Computed values

compound & symmetry & case & theory & remark & result \\
\hline
magnesium & P6₃/mmc, No. 194 & brittle cleavage parallel to the (0001) crystallographic plane, cut between atomic planes 2.57 Å apart & r2SCAN & - & energy per unit area to pull the two half-crystals rigidly apart by 1.05 Å 0.646 J/m²; energy per unit area to pull the two half-crystals rigidly apart by 1.4 Å 0.833 J/m²; energy per unit area to pull the two half-crystals rigidly apart by 1.9 Å 0.999 J/m²; energy per unit area to pull the two half-crystals rigidly apart by 2.6 Å 1.120 J/m²; energy per unit area to pull the two half-crystals rigidly apart by 3.6 Å 1.191 J/m²; decohesion energy for complete rigid separation 1.220 J/m² \\
copper & Fm3̄m, No. 225 & cleavage fracture on a (100) plane decorated with P_Cu substitutional defects, 3.92 P per nm² or 1 per 4 primitive cells of the plane, neutral cell, cut between atomic planes 1.79 Å apart & r2SCAN & - & energy per unit area to pull the two half-crystals rigidly apart by 0.25 Å 0.241 J/m²; energy per unit area to pull the two half-crystals rigidly apart by 0.45 Å 0.605 J/m²; energy per unit area to pull the two half-crystals rigidly apart by 0.54 Å 0.785 J/m²; energy per unit area to pull the two half-crystals rigidly apart by 0.65 Å 1.006 J/m²; energy per unit area to pull the two half-crystals rigidly apart by 0.9 Å 1.471 J/m²; energy per unit area to pull the two half-crystals rigidly apart by 1.4 Å 2.157 J/m² \\
PtSe2 & P-3m1 & cleavage on the (0001) plane, 1T polytype, cut between atomic planes 2.70 Å apart, with Se outermost on both sides & r2SCAN+rVV10 & - & energy per unit area to pull the two half-crystals rigidly apart by 0.15 Å 0.004 J/m²; energy per unit area to pull the two half-crystals rigidly apart by 0.3 Å 0.015 J/m²; energy per unit area to pull the two half-crystals rigidly apart by 0.45 Å 0.032 J/m²; energy per unit area to pull the two half-crystals rigidly apart by 0.6 Å 0.052 J/m²; energy per unit area to pull the two half-crystals rigidly apart by 0.8 Å 0.082 J/m²; energy per unit area to pull the two half-crystals rigidly apart by 0.9 Å 0.097 J/m² \\
STO & Pm3̄m, No. 221 & brittle cleavage parallel to the (110) crystallographic plane, cubic perovskite structure, a cut that shares one atomic plane's atoms between the two sides, with O outermost on both sides & r2SCAN & in r2SCAN the structure is unstable, or nearly so, even before it's strained; this cut was chosen for its relaxed work, and a flat one may break fewer bonds & energy per unit area to pull the two half-crystals rigidly apart by 1.05 Å 2.707 J/m²; energy per unit area to pull the two half-crystals rigidly apart by 1.4 Å 3.438 J/m²; energy per unit area to pull the two half-crystals rigidly apart by 1.9 Å 4.084 J/m²; energy per unit area to pull the two half-crystals rigidly apart by 2.6 Å 4.502 J/m²; energy per unit area to pull the two half-crystals rigidly apart by 3.6 Å 4.701 J/m²; decohesion energy for complete rigid separation 4.774 J/m² \\
LiF & Fm-3m & cleavage on the (211) plane, cut between atomic planes 0.81 Å apart, with Li and F outermost on both sides & r2SCAN & - & energy per unit area to pull the two half-crystals rigidly apart by 1.05 Å 1.811 J/m²; energy per unit area to pull the two half-crystals rigidly apart by 1.4 Å 2.428 J/m²; energy per unit area to pull the two half-crystals rigidly apart by 1.9 Å 3.076 J/m²; energy per unit area to pull the two half-crystals rigidly apart by 2.6 Å 3.604 J/m²; energy per unit area to pull the two half-crystals rigidly apart by 3.6 Å 3.933 J/m²; decohesion energy for complete rigid separation 4.135 J/m² \\
rhodium metal & Fm3̄m, No. 225 & cleavage along a (111) plane doped with V at Rh sites, 4.0 V per nm² or 1 per 4 primitive cells of the plane, neutral cell, cut between atomic planes 2.19 Å apart & r2SCAN & r2SCAN probably overstates the clean faces' magnetism & energy per unit area to pull the two half-crystals rigidly apart by 0.25 Å 0.453 J/m²; energy per unit area to pull the two half-crystals rigidly apart by 0.45 Å 1.124 J/m²; energy per unit area to pull the two half-crystals rigidly apart by 0.65 Å 1.831 J/m²; energy per unit area to pull the two half-crystals rigidly apart by 0.9 Å 2.619 J/m²; energy per unit area to pull the two half-crystals rigidly apart by 1.4 Å 3.738 J/m²; energy per unit area to pull the two half-crystals rigidly apart by 2.2 Å 4.548 J/m² \\
titanium nitride & Fm3̄m, No. 225 & cleavage fracture on a (100) plane decorated with Ru_Ti substitutional defects, 2.79 Ru per nm² or 1 per 4 primitive cells of the plane, neutral cell, cut between atomic planes 2.12 Å apart, with Ti and N outermost on both sides & r2SCAN & - & energy per unit area to pull the two half-crystals rigidly apart by 2.2 Å 3.040 J/m²; decohesion energy for complete rigid separation 3.300 J/m² \\
tantalum nitride & P6̄m2, No. 187 & cleavage fracture on a (101̄0) plane decorated with Si_N substitutional defects, WC-type structure, 2.95 Si per nm² or 1 per 4 primitive cells of the plane, neutral cell, cut between atomic planes 1.70 Å apart, with N outermost on one side and Ta on the other & r2SCAN & r2SCAN probably overstates the clean faces' magnetism; the guest affects this cut only indirectly & energy per unit area to pull the two half-crystals rigidly apart by 2.2 Å 5.954 J/m²; decohesion energy for complete rigid separation 6.199 J/m² \\
hafnium diboride & P6/mmm, No. 191 & brittle cleavage parallel to the (0001) crystallographic plane, AlB2-type structure, cut between atomic planes 1.74 Å apart, with B outermost on one side and Hf on the other & r2SCAN & r2SCAN probably overstates the clean faces' magnetism & energy per unit area to pull the two half-crystals rigidly apart by 1.05 Å 4.356 J/m²; energy per unit area to pull the two half-crystals rigidly apart by 1.4 Å 5.759 J/m²; energy per unit area to pull the two half-crystals rigidly apart by 1.9 Å 7.128 J/m²; energy per unit area to pull the two half-crystals rigidly apart by 2.6 Å 8.006 J/m²; energy per unit area to pull the two half-crystals rigidly apart by 3.6 Å 8.359 J/m²; decohesion energy for complete rigid separation 8.477 J/m² \\
molybdenum & Im3̄m, No. 229 & cleavage fracture on a (100) plane decorated with Sn_Mo substitutional defects, 2.52 Sn per nm² or 1 per 4 primitive cells of the plane, neutral cell, cut between atomic planes 1.58 Å apart & r2SCAN & r2SCAN probably overstates the clean faces' magnetism & energy per unit area to pull the two half-crystals rigidly apart by 0.25 Å 0.408 J/m²; energy per unit area to pull the two half-crystals rigidly apart by 0.45 Å 1.048 J/m²; energy per unit area to pull the two half-crystals rigidly apart by 0.65 Å 1.781 J/m²; energy per unit area to pull the two half-crystals rigidly apart by 0.9 Å 2.683 J/m²; energy per unit area to pull the two half-crystals rigidly apart by 1.4 Å 4.152 J/m²; energy per unit area to pull the two half-crystals rigidly apart by 2.2 Å 5.477 J/m² \\
cobalt & P6₃/mmc, No. 194 & cleavage fracture on a (0001) plane decorated with Cr_Co substitutional defects, 4.78 Cr per nm² or 1 per 4 primitive cells of the plane, neutral cell, cut between atomic planes 1.98 Å apart & PBEsol & - & energy per unit area to pull the two half-crystals rigidly apart by 0.25 Å 0.433 J/m²; energy per unit area to pull the two half-crystals rigidly apart by 0.45 Å 1.100 J/m²; energy per unit area to pull the two half-crystals rigidly apart by 0.55 Å 1.467 J/m²; energy per unit area to pull the two half-crystals rigidly apart by 0.65 Å 1.833 J/m²; energy per unit area to pull the two half-crystals rigidly apart by 0.9 Å 2.685 J/m²; energy per unit area to pull the two half-crystals rigidly apart by 1.4 Å 3.956 J/m² \\
CuBe & Pm3̄m, No. 221 & brittle cleavage parallel to the (100) crystallographic plane, cut between atomic planes 1.34 Å apart, with Cu outermost on one side and Be on the other & r2SCAN & - & energy per unit area to pull the two half-crystals rigidly apart by 1.05 Å 2.153 J/m²; energy per unit area to pull the two half-crystals rigidly apart by 1.4 Å 2.835 J/m²; energy per unit area to pull the two half-crystals rigidly apart by 1.9 Å 3.495 J/m²; energy per unit area to pull the two half-crystals rigidly apart by 2.6 Å 3.998 J/m²; energy per unit area to pull the two half-crystals rigidly apart by 3.6 Å 4.259 J/m²; decohesion energy for complete rigid separation 4.345 J/m² \\
IrSi & Pnma & cleavage on the (101) plane, MnP-type structure, axes b < a < c, cut between atomic planes 0.98 Å apart, with Si outermost on both sides & r2SCAN & - & energy per unit area to pull the two half-crystals rigidly apart by 0.15 Å 0.181 J/m²; energy per unit area to pull the two half-crystals rigidly apart by 0.3 Å 0.598 J/m²; energy per unit area to pull the two half-crystals rigidly apart by 0.45 Å 1.119 J/m²; energy per unit area to pull the two half-crystals rigidly apart by 0.51 Å 1.338 J/m²; energy per unit area to pull the two half-crystals rigidly apart by 0.6 Å 1.666 J/m²; energy per unit area to pull the two half-crystals rigidly apart by 0.8 Å 2.357 J/m² \\
TiSi & Pnma & cleavage on the (001) plane, FeB-type structure, axes b < c < a, cut between atomic planes 1.28 Å apart, with Ti outermost on both sides & r2SCAN & - & energy per unit area to pull the two half-crystals rigidly apart by 0.15 Å 0.145 J/m²; energy per unit area to pull the two half-crystals rigidly apart by 0.3 Å 0.498 J/m²; energy per unit area to pull the two half-crystals rigidly apart by 0.45 Å 0.958 J/m²; energy per unit area to pull the two half-crystals rigidly apart by 0.54 Å 1.255 J/m²; energy per unit area to pull the two half-crystals rigidly apart by 0.6 Å 1.453 J/m²; energy per unit area to pull the two half-crystals rigidly apart by 0.8 Å 2.083 J/m² \\
hafnium disulfide & P3̄m1, No. 164 & brittle cleavage parallel to the (0001) crystallographic plane, 1T polytype, cut between atomic planes 3.00 Å apart, with S outermost on both sides & r2SCAN+rVV10 & - & energy per unit area to pull the two half-crystals rigidly apart by 0.15 Å 0.006 J/m²; energy per unit area to pull the two half-crystals rigidly apart by 0.3 Å 0.022 J/m²; energy per unit area to pull the two half-crystals rigidly apart by 0.45 Å 0.042 J/m²; energy per unit area to pull the two half-crystals rigidly apart by 0.6 Å 0.064 J/m²; energy per unit area to pull the two half-crystals rigidly apart by 0.65 Å 0.072 J/m²; energy per unit area to pull the two half-crystals rigidly apart by 0.8 Å 0.094 J/m² \\